According to DFT-PBEsol, a Hf(Zr) center in dizirconium silicide in I4/mcm (site fraction 1/16) has a lattice constant a of 6.555 angstrom, a lattice constant c of 5.259 angstrom, a mean dopant-site bond length (CN = 15) of 3.179 angstrom and a relative change in volume per atom of -0.242 %.